Calculated properties

hydroxylated monoclinic ZrO2(-111), with 4.5 bridging OH per nm², tricarbonyl(trimethylenemethane)ruthenium adsorbed on a full inhibitor layer of acetic acid (bound by AcOH + OH* → C2H3O2* + H2O; 4.5 per nm²), less one molecule per cell,, 1.33 nm² cell, gas at 10 Pa by transition-state theory on r²SCAN+rVV10 (remark: not checked against measurements; with estimated vibrations) → log10 of the equilibrium fractional coverage by the intact molecule at 250 °C, ignoring reactions -5.7
clean copper (111) surface, HfCl4 adsorbed on a full inhibitor layer of pivalic acid (bound by tBuCOOH → C5H9O2* + ½ H2; 3.4 per nm²), lateral cell area 1.48 nm², under 10 Pa of gas by transition-state theory on optB88-vdW//r²SCAN+rVV10 (remark: not checked against measurements; with estimated vibrations) → log10 of the equilibrium fractional coverage by the intact molecule at 250 °C, ignoring reactions -9.0
clean ruthenium (0001) surface, butyl(dimethylamino)dimethylsilane adsorbed, lateral cell area 1.01 nm², under 10 Pa of gas by transition-state theory on optB88-vdW//r²SCAN+rVV10 (remark: not checked against measurements; crowded by its periodic images) → log10 of the equilibrium fractional coverage by the intact molecule at 250 °C, ignoring reactions -1.3
clean tungsten (110) surface, dicarbonyl(methylcyclopentadienyl)(nitrosyl)molybdenum adsorbed on a full inhibitor layer of (dimethylamino)trimethylsilane (bound by SiMe3(NMe2) → SiC5H14N* + ½ H2; 2.0 per nm²), lateral cell area 1.48 nm², under 10 Pa of gas by transition-state theory on optB88-vdW//r²SCAN+rVV10 (remark: not checked against measurements; with estimated vibrations) → log10 of the equilibrium fractional coverage by the intact molecule at 250 °C, ignoring reactions -7.4
amorphous Si3N4 with 4.3 NH2 and 4.3 NH per nm², HfCl4 adsorbed on a full inhibitor layer of 2,2,6,6-tetramethyl-3,5-heptanedione (enol) (bound by Hthd + NH2* → C11H19O2* + NH3; 1.7 per nm²), 1.16 nm² cell, gas at 10 Pa by transition-state theory on HSE06-D3(BJ)//r²SCAN+rVV10 (remark: not checked against measurements; one patch of a glass that a learned potential made; the slab has a lower form; with estimated vibrations) → log10 of the equilibrium fractional coverage by the intact molecule at 250 °C, ignoring reactions -8.7
a-Ta2O5 (4.7 OH/nm²), (cyclopentadienyl)trimethoxohafnium adsorbed, lateral cell area 1.27 nm², under 10 Pa of gas by transition-state theory on r²SCAN+rVV10 (remark: not checked against measurements; includes a rearrangement of the surface; one patch of a glass that a learned potential made; the slab has a lower form) → log10 of the equilibrium fractional coverage by the intact molecule at 250 °C, ignoring reactions 0.0
a-SiO2 (4.1 OH/nm²), tricarbonyl(2,3-dimethylbutadiene)ruthenium adsorbed on a full inhibitor layer of (dimethylamino)trimethylsilane (bound by SiMe3(NMe2) + H* → SiC3H9* + C2H7N; 2.8 per nm²), lateral cell area 1.45 nm², under 10 Pa of gas by transition-state theory on rev-vdW-DF2//r²SCAN+rVV10 (remark: not checked against measurements; one patch of a glass that a learned potential made; the slab has a lower form; with estimated vibrations) → log10 of the equilibrium fractional coverage by the intact molecule at 250 °C, ignoring reactions -10.5
Cu2O(100) model of the Cu native oxide, with 5.6 bridging OH sites per nm², tetrakis(dimethylamido)zirconium adsorbed, lateral cell area 1.43 nm², under 10 Pa of gas by transition-state theory on optB88-vdW//r²SCAN+rVV10 (remark: not checked against measurements; includes a rearrangement of the surface) → log10 of the equilibrium fractional coverage by the intact molecule at 250 °C, ignoring reactions -5.3
TiN (100), bare, MoO2Br2 adsorbed on a full inhibitor layer of acetylacetone (enol) (bound by Hacac → C5H7O2* + ½ H2; 3.4 per nm²), lateral cell area 1.78 nm², under 10 Pa of gas by transition-state theory on rev-vdW-DF2//r²SCAN+rVV10 (remark: not checked against measurements; its electronic state is in doubt; the adsorbed precursor is ionized, so this holds only at about one per cell; with estimated vibrations) → log10 of the equilibrium fractional coverage by the intact molecule at 400 °C, ignoring reactions -7.1
amorphous TiO2 with 4.1 OH per nm², bis(ethylcyclopentadienyl)ruthenium adsorbed on a full inhibitor layer of bis(dimethylamino)dimethylsilane (bound by SiMe2(NMe2)2 + H* → SiC4H12N* + C2H7N; 2.0 per nm²), less one molecule per cell,, 1.46 nm² cell, gas at 10 Pa by transition-state theory on rev-vdW-DF2//r²SCAN+rVV10 (remark: not checked against measurements; one patch of a glass that a learned potential made; with estimated vibrations) → log10 of the equilibrium fractional coverage by the intact molecule at 250 °C, ignoring reactions -6.5
a-Al2O3 (7.2 OH/nm²), SiH4 adsorbed, lateral cell area 1.11 nm², under 10 Pa of gas by transition-state theory on optB88-vdW//r²SCAN+rVV10 (remark: not checked against measurements; includes a surface proton's move; one patch of a glass that a learned potential made; the slab has a lower form) → log10 of the equilibrium fractional coverage by the intact molecule at 250 °C, ignoring reactions -6.7
bare C54-TiSi2(001), H2 adsorbed, 1.57 nm² cell, gas at 10 Pa by transition-state theory on rev-vdW-DF2//r²SCAN+rVV10 (remark: not checked against measurements; the slab has a lower form) → log10 of the equilibrium fractional coverage by the intact molecule at 250 °C, ignoring reactions -6.7